DFT results

At the r2SCAN+rVV10 level, hexagonal gallium(II) telluride shows a calculated density of 5.38 g/cm³, an E_compound − E_competing phases of -83 meV/atom and a cohesive energy Ec of 3.18 eV per atom. Measurements on GaTe (monoclinic, C2/m) find a density of 5.44 g/cm³.
At the r2SCAN meta-GGA level, Bi2Hf24Zr11Ge11O96 (space group P1) shows a calculated density of 8.41 g/cm³, an E_compound − E_competing phases of 26 meV/atom and a cohesive energy Ec of 6.92 eV per atom.
At the r2SCAN meta-GGA level, triclinic Li7CuSi4O12 (space group P1) shows a calculated density of 2.89 g/cm³, an E_compound − E_competing phases of 32 meV/atom and a cohesive energy Ec of 5.40 eV per atom.
At the r2SCAN meta-GGA level, orthorhombic LiBaPd (space group Pnma) shows a calculated density of 5.29 g/cm³, an E_compound − E_competing phases of 3 meV/atom, a cohesive energy Ec of 2.97 eV per atom and a DOS at EF of 0.31 per eV per atom.